{"formula": "LaSc₅Zn₄", "case": "(101) surface slab, ~10 Å thick, indexed on the ordered crystal's axes, outermost Sc replaced by Mg", "xc": "DFT-HSE06", "work function [eV]": 3.52}
{"formula": "Ag2ZnSiS4", "sg": "Pmn21", "xc": "DFT-PBEsol", "volume [Å³ per atom]": 20.1}
{"formula": "rhombohedral ZrTeHI", "sg": "R3m", "case": "atomically thin sheet, 1 ML", "xc": "rVV10", "hole mass (harmonic mean over directions) [m_e]": 0.785}
{"formula": "orthorhombic La₂Au₃Ag", "sg": "Fmmm", "case": "cadmium dopant on a gold site (Cd_Au) (site 1 of 2), 1 out of 18", "xc": "r2SCAN+SOC", "remark": "doubtful: it includes the strain energy of another functional's geometry", "substitution energy [eV]": 0.61}